Computed values

| Formula | Case | Method | Remark | Result |
|---|---|---|---|---|
| V_O–Cl pair near the Al2O3/Al0.25Ga0.75N(0001) heterointerface | 0.8 Å into the amorphous Al2O3 from interface 1, the Ga face, (0001), of Al0.25Ga0.75N against Al2O3 | DFT (r2SCAN) | one site in one model; a nearby site is lower; a lower state of another sort isn't counted; a lower structure may be missing; not checked against measurements | binding energy (positive if bound) relative to a free Cl atom (Fermi level at the VBM of Al0.25Ga0.75N) 1.23 eV; binding energy (positive if bound) relative to a free Cl atom (Fermi level at mid-gap of Al0.25Ga0.75N) 2.68 eV |
| a Si dangling bond (backed by three C) with added Cl near the interface of Al2O3 on 4H-SiC(0001) | 0.9 Å into the 4H-SiC from interface 1, the Si face, (0001), of 4H-SiC against Al2O3 | DFT (r2SCAN) | one site in one model; the site was built around H, so may be tight; a lower structure may be missing; the passivant also bonds to other atoms; not checked against measurements | binding energy (positive if bound) relative to a free Cl atom (charge 0 before and after) 4.41 eV; binding energy (positive if bound) relative to a free Cl atom (Fermi level at the VBM of 4H-SiC) 3.29 eV; binding energy (positive if bound) relative to a free Cl atom (Fermi level at mid-gap of 4H-SiC) 4.41 eV; binding energy (positive if bound) relative to a free Cl atom (Fermi level at the CBM of 4H-SiC) 3.95 eV |
| an S vacancy with added Cl near the interface of amorphous Al2O3 on monolayer MoS2 | 1.5 Å into the monolayer MoS2 from interface 1 | HSE06+D3(BJ) | one site in one model; not checked against measurements | binding energy (positive if bound) relative to a free Cl atom (charge +1 before and after) 5.11 eV; binding energy (positive if bound) relative to a free Cl atom (charge 0 before and after) 3.69 eV; binding energy (positive if bound) relative to a free Cl atom (Fermi level at the VBM of monolayer MoS2) 5.11 eV; binding energy (positive if bound) relative to a free Cl atom (Fermi level at mid-gap of monolayer MoS2) 4.16 eV; binding energy (positive if bound) relative to a free Cl atom (Fermi level at the CBM of monolayer MoS2) 2.96 eV |
| Si dangling bond with three C neighbors and an added Cl atom near the polar 4H-SiC/SiO2 interface in model 3 | 0.7 Å into the 4H-SiC from interface 1, the Si face, (0001), of 4H-SiC against SiO2 | HISS | one site in one model; the site was built around H, so may be tight; a lower structure may be missing; its depth differs with its charge; not checked against measurements | binding energy (positive if bound) relative to a free Cl atom (charge 0 before and after) 4.43 eV; binding energy (positive if bound) relative to a free Cl atom (Fermi level at the VBM of 4H-SiC) 2.61 eV; binding energy (positive if bound) relative to a free Cl atom (Fermi level at mid-gap of 4H-SiC) 4.43 eV; binding energy (positive if bound) relative to a free Cl atom (Fermi level at the CBM of 4H-SiC) 4.07 eV |